Computed values

Compound  System  Method  Remark  Result
CNH* → CN* + H* on Co/Si-terminated CoSi(100)  -  harmonic transition-state theory on optB88-vdW//rev-vdW-DF2  the same calculation in rev-vdW-DF2 missed its lab check on barriers  log10 of the forward rate constant in s⁻¹ (200 °C) 1.7; log10 of the forward rate constant in s⁻¹ (300 °C) 3.4; log10 of the forward rate constant in s⁻¹ (400 °C) 4.7; log10 of the backward rate constant in s⁻¹ (300 °C, per site at unit coverages) 7.7
CH₂CCHCH* + O* → CHCHCCH* + OH* step on the (111) surface of Rh  -  harmonic transition-state theory on r2SCAN+rVV10//rev-vdW-DF2  the same calculation in rev-vdW-DF2 missed its lab check on barriers; the slab's lower magnetic state isn't used  log10 of the forward rate constant in s⁻¹ (200 °C, per site at unit coverages) -1.8; log10 of the forward rate constant in s⁻¹ (300 °C, per site at unit coverages) 0.9; log10 of the forward rate constant in s⁻¹ (400 °C, per site at unit coverages) 2.7; log10 of the backward rate constant in s⁻¹ (300 °C, per site at unit coverages) 2.2
reaction Ru(CH2CHCHCH2)(PhEt)* → Ru(cyclo[C(CHCH3)CHCHCHCHCH])(CH2CHCHCH2)* + H* on Ru(0001) precovered with 7.5 NH per nm²  1.59 nm² cell, PhEt: ethylbenzene  harmonic transition-state theory on optB88-vdW//rev-vdW-DF2  the same calculation in rev-vdW-DF2 missed its lab check on clean surfaces' barriers; may be too fast, as any rise to the separated fragments isn't counted  log10 of the forward rate constant in s⁻¹ (200 °C) 7.5; log10 of the forward rate constant in s⁻¹ (300 °C) 8.4; log10 of the forward rate constant in s⁻¹ (400 °C) 9.1; log10 of the reaction probability per collision from the gas (300 °C, if the layer doesn't block it) -1.8
dissociation AlH(Me-amd)* → AlH* + Me-amd* on the Cu(111) surface  Me-amd: N,N'-dimethylacetamidinate  harmonic transition-state theory on optB88-vdW//rev-vdW-DF2  the same calculation in rev-vdW-DF2 missed its lab check on barriers; DFT didn't follow the whole path  log10 of the forward rate constant in s⁻¹ (200 °C) -0.7; log10 of the forward rate constant in s⁻¹ (300 °C) 1.5; log10 of the forward rate constant in s⁻¹ (400 °C) 3.0; log10 of the backward rate constant in s⁻¹ (300 °C, per site at unit coverages) 11.8
elementary reaction TaCl₂* + H* → TaCl* + HCl* on ε-TaN(10-11) with N termination  -  harmonic transition-state theory on r2SCAN+rVV10//rev-vdW-DF2  the same calculation in rev-vdW-DF2 missed its lab check on barriers; freeing the products takes more than this barrier; probably too high; only an estimate, as no saddle converged; a reactant or product has no intact minimum  log10 of the forward rate constant in s⁻¹ (200 °C, per site at unit coverages) -18.2; log10 of the forward rate constant in s⁻¹ (300 °C, per site at unit coverages) -12.2; log10 of the forward rate constant in s⁻¹ (400 °C, per site at unit coverages) -8.1
the reaction Ir(CH2CHCH2)* → Ir* + CH2CHCH2* on Al/Ir-terminated IrAl(110)  -  harmonic transition-state theory on optB88-vdW//rev-vdW-DF2  the same calculation in rev-vdW-DF2 missed its lab check on barriers; DFT didn't follow the whole path  log10 of the forward rate constant in s⁻¹ (200 °C) -2.7; log10 of the forward rate constant in s⁻¹ (300 °C) 0.0; log10 of the forward rate constant in s⁻¹ (400 °C) 1.9; log10 of the backward rate constant in s⁻¹ (300 °C, per site at unit coverages) 5.5
Zn(C₂H₅)F* → Zn(C₂H₅)* + F* on Ir(111)  -  harmonic transition-state theory on rev-vdW-DF2  this method missed its lab check on barriers; no saddle was found on the path  log10 of the forward rate constant in s⁻¹ (200 °C) 11.0; log10 of the forward rate constant in s⁻¹ (300 °C) 11.5; log10 of the forward rate constant in s⁻¹ (400 °C) 11.8; log10 of the reaction probability per collision from the gas (300 °C) 0.0
CH₃CH(CH₃)NCCHNC(C)CH₃* dissociation into CH₃CH(CH₃)NCCHN* and CH₃CC* on the Al/Co-terminated CoAl(110) surface  -  harmonic transition-state theory on optB88-vdW//rev-vdW-DF2  the same calculation in rev-vdW-DF2 missed its lab check on barriers; the program warned about an electronic state  log10 of the forward rate constant in s⁻¹ (200 °C) 4.9; log10 of the forward rate constant in s⁻¹ (300 °C) 6.4; log10 of the forward rate constant in s⁻¹ (400 °C) 7.5; log10 of the backward rate constant in s⁻¹ (300 °C, per site at unit coverages) 5.2
surface reaction cyclo[C(CH₂CH₃)CH₂CH₂CH₂CHCH](ads) → cyclo[C(CH₂CH₃)CH₂CH₂CHCHCH](ads) + H(ads) on Mo(111)  -  harmonic transition-state theory on rev-vdW-DF2  this method missed its lab check on barriers  log10 of the forward rate constant in s⁻¹ (200 °C) 11.6; log10 of the forward rate constant in s⁻¹ (300 °C) 11.8; log10 of the forward rate constant in s⁻¹ (400 °C) 12.0; log10 of the backward rate constant in s⁻¹ (300 °C, per site at unit coverages) 6.3
reaction Cu(CF3C(O)CC(CF3)O)(vtms)* → Cu(vtms)* + CF3C(O)CC(CF3)O* on Al-terminated θ-CuAl2(001)  vtms: vinyltrimethylsilane, SiC5H12  harmonic transition-state theory on optB88-vdW//rev-vdW-DF2  the same calculation in rev-vdW-DF2 missed its lab check on barriers  log10 of the forward rate constant in s⁻¹ (200 °C) 3.4; log10 of the forward rate constant in s⁻¹ (300 °C) 5.2; log10 of the forward rate constant in s⁻¹ (400 °C) 6.5; log10 of the backward rate constant in s⁻¹ (300 °C, per site at unit coverages) 1.2
reaction of the adsorbed tetramethylethylenediamine complex Ni(tmeda)Cl₂ with adsorbed Al(CH₃)₂ to yield the adsorbates Ni(tmeda)Cl and Al(CH₃)₂Cl on NiAl(110) terminated by aluminum and nickel  tmeda: tetramethylethylenediamine  harmonic transition-state theory on rev-vdW-DF2  this method missed its lab check on barriers; only an estimate, as no saddle converged; further bonds break past the saddle  log10 of the forward rate constant in s⁻¹ (200 °C, per site at unit coverages) 10.8; log10 of the forward rate constant in s⁻¹ (300 °C, per site at unit coverages) 10.9; log10 of the forward rate constant in s⁻¹ (400 °C, per site at unit coverages) 10.9; log10 of the backward rate constant in s⁻¹ (300 °C, per site at unit coverages) 2.2
WH* → W* + H* on W(110)  -  harmonic transition-state theory on r2SCAN+rVV10//rev-vdW-DF2  the same calculation in rev-vdW-DF2 missed its lab check on barriers  log10 of the forward rate constant in s⁻¹ (200 °C) 12.5; log10 of the forward rate constant in s⁻¹ (300 °C) 12.6; log10 of the forward rate constant in s⁻¹ (400 °C) 12.7; log10 of the backward rate constant in s⁻¹ (300 °C, per site at unit coverages) 9.6
elementary step *HF → *F + *H on the Ni/Si-terminated (111) surface of NiSi  -  harmonic transition-state theory on optB88-vdW//rev-vdW-DF2  the same calculation in rev-vdW-DF2 missed its lab check on barriers  log10 of the forward rate constant in s⁻¹ (200 °C) 9.6; log10 of the forward rate constant in s⁻¹ (300 °C) 9.9; log10 of the forward rate constant in s⁻¹ (400 °C) 10.1; log10 of the backward rate constant in s⁻¹ (300 °C, per site at unit coverages) -8.1; log10 of the reaction probability per collision from the gas (300 °C) -1.9
formation of MoO(HCl)(NH)Cl₂* from MoO(NH₂)Cl₃* on the Mo/N-terminated (001) surface of β-Mo₂N  -  harmonic transition-state theory on RPBE//rev-vdW-DF2  only an estimate, as no saddle converged  log10 of the forward rate constant in s⁻¹ (200 °C) -0.5; log10 of the forward rate constant in s⁻¹ (300 °C) 1.9; log10 of the forward rate constant in s⁻¹ (400 °C) 3.7; log10 of the backward rate constant in s⁻¹ (300 °C) 10.9
surface reaction HI* + O* → OH* + I* on the Al-terminated Al₃Ti(110) surface  -  harmonic transition-state theory on r2SCAN+rVV10//rev-vdW-DF2  the same calculation in rev-vdW-DF2 missed its lab check on barriers  log10 of the forward rate constant in s⁻¹ (200 °C, per site at unit coverages) 13.0; log10 of the forward rate constant in s⁻¹ (300 °C, per site at unit coverages) 13.0; log10 of the forward rate constant in s⁻¹ (400 °C, per site at unit coverages) 13.0; log10 of the backward rate constant in s⁻¹ (300 °C, per site at unit coverages) 7.1
the reaction CH2N* → CH2* + N* on Ru/Si-terminated CsCl-type RuSi(110)  -  harmonic transition-state theory on optB88-vdW//rev-vdW-DF2  the same calculation in rev-vdW-DF2 missed its lab check on barriers  log10 of the forward rate constant in s⁻¹ (200 °C) -8.4; log10 of the forward rate constant in s⁻¹ (300 °C) -4.7; log10 of the forward rate constant in s⁻¹ (400 °C) -2.0; log10 of the backward rate constant in s⁻¹ (300 °C, per site at unit coverages) 2.8
SiI₃* → SiI₂* + I* on C49 TiSi₂(021) (Si-terminated, a < c < b setting)  -  harmonic transition-state theory on r2SCAN+rVV10//rev-vdW-DF2  the same calculation in rev-vdW-DF2 missed its lab check on barriers; the surface itself rearranges; an adsorbate has partly split; DFT didn't follow the whole path; the saddle is mainly another motion than the bond's breaking  log10 of the forward rate constant in s⁻¹ (200 °C) 11.8; log10 of the forward rate constant in s⁻¹ (300 °C) 11.9; log10 of the forward rate constant in s⁻¹ (400 °C) 11.9
reaction Ti(CH3CH(CH3)O)N* + H* → TiN* + CH3CH(CH3)OH* on N/Ti-terminated TiN(100)  -  harmonic transition-state theory on RPBE//rev-vdW-DF2  the saddle is only one stage's, and another may be higher; DFT didn't follow the whole path  log10 of the forward rate constant in s⁻¹ (200 °C, per site at unit coverages) -4.5; log10 of the forward rate constant in s⁻¹ (300 °C, per site at unit coverages) -1.3; log10 of the forward rate constant in s⁻¹ (400 °C, per site at unit coverages) 1.0; log10 of the backward rate constant in s⁻¹ (300 °C, per site at unit coverages) 11.0
reaction MoH2Cp2* → MoH2(cyclo[CCHCHCHCH])(Cp)* + H* on Si-terminated tetragonal MoSi2(112)  -  harmonic transition-state theory on rev-vdW-DF2  this method missed its lab check on barriers; the surface itself rearranges; the barrier may be too low, as DFT didn't follow the whole path; a much lower path may exist  log10 of the forward rate constant in s⁻¹ (200 °C) 0.2; log10 of the forward rate constant in s⁻¹ (300 °C) 2.4; log10 of the forward rate constant in s⁻¹ (400 °C) 3.9; log10 of the backward rate constant in s⁻¹ (300 °C, per site at unit coverages) -7.7; log10 of the reaction probability per collision from the gas (300 °C) -3.8
decomposition of surface-bound cyclo[CH(SiCl₃)CHCHCHCH] to surface cyclopentadienyl and surface SiCl₃ on CoSi₂(111) terminated by Si  -  harmonic transition-state theory on rev-vdW-DF2  this method missed its lab check on barriers  log10 of the forward rate constant in s⁻¹ (200 °C) -1.2; log10 of the forward rate constant in s⁻¹ (300 °C) 1.0; log10 of the forward rate constant in s⁻¹ (400 °C) 2.6; log10 of the backward rate constant in s⁻¹ (300 °C, per site at unit coverages) -5.4; log10 of the reaction probability per collision from the gas (300 °C) -10.6
elementary step *SiN → *N + *Si on the Al/Rh-terminated (110) surface of RhAl  -  harmonic transition-state theory on optB88-vdW//rev-vdW-DF2  the same calculation in rev-vdW-DF2 missed its lab check on barriers; only an estimate, as no saddle converged  log10 of the forward rate constant in s⁻¹ (200 °C) 0.9; log10 of the forward rate constant in s⁻¹ (300 °C) 3.0; log10 of the forward rate constant in s⁻¹ (400 °C) 4.5; log10 of the backward rate constant in s⁻¹ (300 °C, per site at unit coverages) 7.5
surface reaction SiCl₂F₂* → SiCl₂F* + F* on the Si-terminated PtSi(011) surface (axes b < a < c)  -  harmonic transition-state theory on rev-vdW-DF2  this method missed its lab check on barriers  log10 of the forward rate constant in s⁻¹ (200 °C) 3.9; log10 of the forward rate constant in s⁻¹ (300 °C) 5.4; log10 of the forward rate constant in s⁻¹ (400 °C) 6.4; log10 of the backward rate constant in s⁻¹ (300 °C, per site at unit coverages) -4.7; log10 of the reaction probability per collision from the gas (300 °C) -8.2